First-principles data

Calculations on the short-circuited TiN(111)/wz-Al0.67Sc0.33N(0001)/TiN(111) heterostructure with each electrode terminated by its Ti plane (8 cation planes thick, ordered alloy with zigzag chains of the rarer cation, rock-salt TiN strained to fit the film, abrupt single-domain model, with Sc in place of all the outermost cations at its top interface, at the top electrode) with PBEsol with a finer k-mesh on r²SCAN+rVV10 geometries (remark: the same calculation in r2SCAN+rVV10 missed its lab check; the electrode is strained by up to 5.6%; carriers spilled into the film in r2SCAN+rVV10, so barriers and fields reflect a pinned band edge, not the interface; includes any change in the interface's bonding) yield an n-type SBH difference between polarization states (away from minus toward the electrode) of -1.76 eV.
Calculations on an O atom (bonded to 1 Ga and 2 Zn at 1.81 to 1.95 Å) in amorphous oxide of Ga and Zn in the atomic ratio 1:1 (undefected host, quenched structure no. 5) with HSE06 on r²SCAN geometries (remark: such values missed their lab check; a learned potential made the glass) yield a ¹⁷O quadrupolar coupling constant C_Q of 5.07 MHz.
Calculations on a defect pair of an O-on-N substitution and an Al-on-B substitution in h-BN (at the measured lattice, charge 0, spin 1/2, about Cs symmetry, nucleus: N with 2 B at 1.40 to 1.42 Å and 1 Al at 1.78 Å, 3.66 Å from the atom with the most spin, mean of 2 alike) with DD-PBE0 on HSE06 geometries yield a ¹⁴N Fermi contact hyperfine constant of 2.68 MHz, an axial part b of the ¹⁴N hyperfine interaction (A∥ = a_iso + 2b) of 0.46 MHz, a ¹⁴N nuclear quadrupole coupling constant of -1.83 MHz and a site spin magnetisation (Voronoi-cell integration) of 0.007 electrons.
With r²SCAN+rVV10, we obtain for the band of the N-H stretch of hydrogen-bonded NH bonded to two Si (one mode per cell) at the reacting site after the step O-H* + HfCl4 → O-HfCl3* + HCl on β-Si3N4(0001) with 6.0 OH and 6.0 NH per nm² (1.5 nm² cell) (remark: such values missed their lab check in r2SCAN+rVV10; the product may have lower forms; rough for a hydrogen-bonded group) an anharmonic vibrational frequency in the Morse approximation of 3332 cm-1.
With r²SCAN on HSE06 geometries, we obtain for Mg on Si's site next to P on Si's site in 4H-SiC (P63mc) (4H polytype, charge 0, spin 1/2, on the quasi-cubic site of Si and the quasi-cubic site of Si, about C1 symmetry, nucleus: Si with 4 C at 1.85 to 1.91 Å, 1.85 Å from the atom with the most spin) (remark: the isotropic part lacks core polarization) an isotropic hyperfine constant a(²⁹Si) of 27.3 MHz and a b(²⁹Si) (A∥ = a + 2b) of 0.69 MHz.
Calculations on (0001)-oriented wurtzite Al0.67Sc0.33N between shorted (110)-oriented molybdenum electrodes (8 cation planes thick, ordered alloy with zigzag chains of the rarer cation, bcc Mo strained to fit the film, abrupt single-domain model, with W in place of the metal of the electrode's first plane at its top interface, polarized toward the top interface, planes counted from the interface that the polarization points away from) with r²SCAN+rVV10 (remark: not checked against measurements) yield an out-of-plane polar shift between the cation and anion sublattices at cation layer 7 of 0.52 Å and an out-of-plane polar shift between the cation and anion sublattices at cation layer 8 of 0.55 Å.
Calculations on an In atom (bonded to 5 O; 3.76 Å from the defect) at interstitial H (charge -1; as H on metal; nearest metals In at 1.8 Å, Ga at 2.5 Å, Ga at 2.8 Å, Ga at 2.9 Å and Ga at 3.0 Å) in amorphous In-Ga oxide (In:Ga = 2:1) with HSE06 on r²SCAN geometries (remark: such values missed their lab check, which had only other elements; a learned potential made the glass; usually not the lowest form at this charge; includes a lasting rearrangement of the glass) yield a C_Q (e²qQ/h) of ¹¹⁵In of 194 MHz.
With r²SCAN+rVV10, we obtain for the band of the O-H stretch of hydrogen-bonded OH bonded to Hf and Si (one mode per cell) at the reacting site before the step O-HfCl3* + tBuOH → O-HfCl2(OtBu)* + HCl (earlier: HfCl4 binds at O-H and loses Cl as HCl) on α-cristobalite SiO2(101) surface with 4.9 single silanol groups per nm² (simulation cell of 1.6 nm²) an average bond length for the stretching mode of 0.978 Å, a k∥ (Cartesian, interatomic, along the bond) of 42.9 eV/Å² and a hydrogen-to-oxygen distance in the hydrogen bond of 2.15 Å.
With rev-vdW-DF2, we obtain for CH3CH(CH2)CH3 adsorbed on Al-terminated γ-TiAl(110) precovered with 4.4 Al(CH3) per nm² (1.37 nm² cell) a minimum adsorbate–surface C–Al distance of 2.08 Å and a carbon–carbon bond length in the adsorbate of 1.53 Å.
With r²SCAN+rVV10, we obtain for a lone Mn adatom on biaxially stretched single-layer WS2 (3% tensile strain) (remark: this method missed its lab check on metal adatoms; may depend on the cell and k-mesh; functionals disagree on its spin) an adsorption energy relative to the free atom (negative = bound) of -0.940 eV.
With r2SCAN, we obtain for a Co-on-Al substitution in rhombohedral LaAlO3 (R-3c, no. 167) (lowest-energy structure taken separately for each charge) (remark: a doubtful electronic state; not checked against measurements) a (+/0) charge transition level above the VBM of 0.67 eV.
With HISS + transition-state theory with r²SCAN prefactors, we obtain for interstitial H in amorphous In-Ga-Zn-O with an In:Ga:Zn atomic ratio of 1:4:1 (structure 6, 174 atoms per cell) (remark: a learned potential made the glass; the activation energy is too high, to judge by measurements) a diffusion activation energy of the defect (charge state +1, 100–400 °C) of 1.36 eV and a log10 of the diffusion pre-exponential factor D0 in cm²/s, charge state +1, 100 to 400 °C of -1.3.
With ωB97X-D3(BJ), we obtain for the gas-phase abstraction step [Ru(cymene)(tmm)] + CH3 → [Ru(cyclo[C(CH(CH2)(CH3))CHCHC(CH3)CHCH])(tmm)] + CH4 (cymene: p-cymene, tmm: trimethylenemethane) a first product's Hirshfeld charge on ruthenium of 0.34 e, a length of the new carbon–hydrogen bond in the second reaction product of 1.10 Å, a Mayer bond order (MBO) of the newly formed C–H bond in the second product of 1.00 and a Hirshfeld (stockholder) charge on the second product's C atom of -0.17 e.
Calculations on a single Si adatom on Ru(10-10) with PBEsol yield a shortest distance to an Ru atom at the most stable adsorption site of 2.43 Å, a zad − z_top(clean) at the lowest-energy site of 1.31 Å, a Bader charge at the most stable site of 0.36 e and a magnitude of the adatom's Hirshfeld magnetic moment (spin only) at the lowest-energy site of 0.00 μB.
With r2SCAN, we obtain for a Zn atom (bonded to 4 O; 3.36 Å from the defect) (the lower in coupling of 2 such) at an O vacancy holding one H (charge +1; as H on metal; the missing O was bonded to 1 Ga and 3 Zn; nearest metals Ga at 1.7 Å, Zn at 2.2 Å, Zn at 2.3 Å, Zn at 2.6 Å and Zn at 3.4 Å) in amorphous oxide of Ga and Zn in the atomic ratio 1:2 (remark: such values missed their lab check; a learned potential made the glass) a ⁶⁷Zn quadrupole coupling constant (C_Q) of -14.1 MHz and a η (EFG) of 0.26.
Calculations on the gas-phase dissociative electron attachment e⁻ + Y(NEtMe)2(OH) → Y(NEtMe)2 + OH⁻ with ωB97M-V//ωB97X-D3(BJ) (remark: not checked against measurements) yield a minimum energy thermochemically required for the reaction at 0 K of 3.78 eV.
With r2SCAN, we obtain for O vacancy near the amorphous HfO2/amorphous Al2O3 interface (layer: amorphous HfO2, distance from interface 1: 1.9 Å, bonded atoms: 3 Hf) (remark: one site in one model; a metastable level in HSE06; the glass itself may hold the carrier; the same calculation in HSE06 missed its lab check) an E(0/-1) − EV, with EV of amorphous HfO2 of 3.51 eV and an E(-1/-2) − EV, with EV of amorphous HfO2 of 3.74 eV.
With rev-vdW-DF2, we obtain for Al(CH3)2Cp adsorbed on Al/Ru-terminated RuAl(110) (remark: an adsorbate's ring lies on the surface, and has nearly left its metal; some starts fell apart, so it may be short-lived) a minimum adsorbate–surface Al–Ru distance of 2.58 Å, a shortest aluminum-aluminum bond from adsorbate to surface of 2.60 Å, a minimum adsorbate–surface C–Ru distance of 2.25 Å, a longest Al-C bond length in the adsorbate of 2.06 Å and a longest intra-adsorbate C-C bond length of 1.52 Å.
Calculations on an F atom (bonded to C; one of 3 alike) of intact adsorbed hexafluorobutadiene on bare Mo(110) (coverage 0.89 per nm²) with PBEsol ΔSCF on r²SCAN+rVV10 geometries (remark: not checked against measurements; at best metastable, as a reacted form is lower) yield a ΔEB(F 1s) + Φ(adsorbate-free surface), relative to the average over 3 F bonded to C in gaseous C4F6 of -3.65 eV.
With rev-vdW-DF2//r²SCAN+rVV10, we obtain for the reaction AsH3(g) → AsH2* + H* (dissociative adsorption; AsH2 goes to the Al atom and H to the N atom) at two bonded surface atoms (bare Al and bare N) on clean (10-10) AlN (simulation cell of area 1.23 nm²) (remark: r2SCAN+rVV10 missed its lab check on barriers) an E(TS) − E(adsorbed reactants) of 0.78 eV, an ETS relative to the separated reactants of -0.09 eV and a reverse barrier height of 1.97 eV.
Calculations on an O atom (bonded to 2 In and 2 Zn; to 1 In and 3 Zn without the defect; 2.88 Å from the defect) at an O vacancy (charge +2; the missing O was bonded to 2 In, 1 Ga and 1 Zn; nearest metals In at 1.9 Å, Ga at 2.0 Å, In at 2.6 Å, In at 2.9 Å and Zn at 3.2 Å) in a-InGaZnO (In:Ga:Zn = 3:1:2) with r2SCAN (remark: such values missed their lab check; a learned potential made the glass; includes a lasting rearrangement of the glass) yield a ¹⁷O quadrupolar coupling constant C_Q of -1.90 MHz and a η (EFG) of 0.52.
With r²SCAN with half a core hole, we obtain for an O atom (neighbours Ga at 1.90 Å (which has 5 O), Zn at 1.99 Å (5 O), In at 2.10 Å (6 O); 2.47 Å from the defect) at an O vacancy (charge 0; the missing O was bonded to 1 In and 2 Ga; nearest metals Ga at 1.5 Å, Ga at 1.7 Å, In at 2.7 Å, Ga at 3.3 Å and Zn at 3.6 Å) in a-InGaZnO (In:Ga:Zn = 3:2:1) (broadened by 1 eV, energy scale aligned to the experimental peak of ZnO) (remark: not checked against measurements; a learned potential made the glass) a maximum cross-section σ_max of the 1st of 3 O K-edge absorption peaks of 1.23 Mb, a σ_peak (O K-edge, 2nd of 3 peaks) of 0.82 Mb and an O K-edge XANES peak cross-section (peak 3 of 3) of 0.92 Mb.
Calculations on the aqueous cleavage of the Ge-Ge bond of GeH(GeH3)(OH)-GeH3 (a cluster model of germanium) by NH2O⁻ (3 further explicit waters, etchant at 1 mol/L, associative path) with ωB97M-V/C-PCM//B3LYP-D4 (remark: this method missed its lab check) yield a G(reactant complex) − G(separated reactants) at 25 °C of -4.0 kJ mol⁻¹, a free energy of intermediate 1 (adduct) at 25 °C with respect to the separated reactants of 4.4 kJ mol⁻¹, a Gibbs free energy change at 25 °C from the separated reactants to the second intermediate, with the bond broken and a new group bonded to the central atom of 38.2 kJ mol⁻¹, a Gibbs energy ΔG of transition state 3 (hydrogen transfer step) with respect to infinitely separated reactants at 25 °C of 60.8 kJ mol⁻¹ and a ΔG(separated reactants → product complex) at 25 °C of 6.3 kJ mol⁻¹.
Calculations on the polar Pca2₁ phase of ZrO2 with 3.12 cat.% V and N on 1.56% of anion sites (fully relaxed Zr31VO63N supercell, one special quasi-random structure) with PBEsol (remark: not checked against measurements) yield a cell length a of 5.263 Å, a b of 5.042 Å and a unit-cell edge c of 5.066 Å.
With RPBE//r²SCAN+rVV10, we obtain for the reaction PHC(CH3)3* → PH* + H* + CH2C(CH3)2(g) (β-hydride elimination; the group's β H atom goes to a surface As atom that is three or more bonds from its site) at two bonded surface atoms (Ga-PHC(CH3)3 and As-H) on otherwise clean GaAs(110) surface (surface supercell of 1.35 nm²) (remark: not checked against measurements) a ΔE_rxn (separated products) of 1.43 eV, a ΔE(ads. products), pre-desorption reaction energy of 1.59 eV and a desorption energy of the gaseous product of -0.16 eV.
Calculations on Sc on Ti's site in TiSi2 (Fddd) (rich limits set by the pure elements or spontaneous vacancies, ignoring other compounds) with r2SCAN (remark: not checked against measurements) yield a solution energy of Sc under Ti-rich conditions, relative to bulk Sc of 0.89 eV and a solution energy of Sc under Si-rich conditions, relative to bulk Sc of -0.70 eV.
Calculations on an ordered monolayer of the carboxylic acid C11H5F17O2 (R-COOH → RCOO* + ½ H2, R = 1H,1H,2H,2H-perfluorodecyl) on pristine Pt(111) (molecules packed at 3 per nm², 1 to a cell) with r²SCAN+rVV10 on rev-vdW-DF2 geometries (remark: this kind of calculation missed its lab check; such changes were mostly too negative) yield a WF shift vs. uncoated substrate of -0.04 eV.
Calculations on the reaction Ni(Me-amd)2(g) + 8 N2O(g) → Ni(s) + 4 CO2(g) + 4 HCN(g) + 7 H2(g) + 8 N2(g) (Me-amd: N,N'-dimethylacetamidinate) with RPBE//rev-vdW-DF2 (remark: this method missed its lab check, putting depositions too far uphill) yield a reaction energy without zero-point or thermal corrections of -13.26 eV, a thermodynamic driving force as ΔG of reaction at 200 °C, each gas at 1 bar of -24.48 eV, a thermodynamic driving force as ΔG of reaction at 300 °C, each gas at 1 bar of -26.40 eV and a thermodynamic driving force as ΔG of reaction at 400 °C, each gas at 1 bar of -28.34 eV.
With HSE06 ΔSCF on r²SCAN+rVV10 geometries, we obtain for an O atom (in C12H10Co2O6; bonded to C, and to Hf of the surface; O-C 1.25 Å, O-surface Hf 2.14 Å) of reacted dicobalt hexacarbonyl tert-butylacetylene (rearranged) on bare monoclinic HfO2(-111) (coverage 0.76 per nm²) (remark: its lab check passed, but had no case like this; other products may be lower; less sure, as electrons probably drifted into a level that the hole pulls down) a binding energy Eb of the oxygen 1s level with respect to the vacuum level of the surface without adsorbates (calibrated to one measured line) of 536.94 eV and a XPS chemical shift of O 1s from the substrate component of 1.46 eV.
Calculations on Ga solute at the Σ5(310)[001] STGB in fcc Al (solute on the Al site 3.0 Å away from the interface plane, boundary area of 1.01 nm² per solute atom) with r2SCAN (remark: this method missed its lab check) yield an E_seg vs. substitutional solute in bulk Al (E_seg < 0: segregation favored) of -0.05 eV.
Calculations on an In atom (with a share of the trapped electrons; neighbours O at 2.14, 2.15 and 2.26 Å; nearest metal In at 2.85 Å; 2.05 Å from the defect) at an O vacancy (charge 0; the missing O was bonded to 3 In and 1 Zn; nearest metals In at 2.1 Å, In at 2.1 Å, Zn at 2.6 Å, In at 2.9 Å and Zn at 3.7 Å) in a-InGaZnO (In:Ga:Zn = 10:1:1) with r2SCAN (remark: such values missed their lab check, which had only other elements; a learned potential made the glass; the sign means little, as η is near 1) yield a C_Q (e²qQ/h) of ¹¹⁵In of 347 MHz and a η (EFG) of 0.89.
With rev-vdW-DF2//r²SCAN+rVV10, we obtain for the reaction NH3(g) → N(surface) + 3/2 H2(g) on initially adsorbate-free CoSi2(111) with an outermost Si-Co-Si trilayer, bearing 0.9 adsorbed N atoms per nm² (cell area 1.10 nm²) (remark: not checked against measurements; a rebuilt layer, which a real surface needn't reach; r2SCAN+rVV10's magnetism here may be an artefact) a mean energy of reaction for building up this coverage from zero of 0.81 eV.